{"formula": "magnesium beryllium selenide (MgBe₂Se₃)", "sg": "Cc, No. 9", "case": "neutral Se-site vacancy (VSe), 4a position, fractional coordinates 0.35, 0.4, 0.1, selenium-rich environment", "xc": "DFT (r2SCAN)", "E_form [eV]": 4.34}
{"formula": "lanthanum zinc aluminum sulfide (La₃ZnAlS₇)", "sg": "P6₃, No. 173", "case": "(11-20) face, top layer La, then S, from the bulk band edges", "xc": "DFT (r2SCAN)", "CBM depth below vacuum [eV]": 1.77}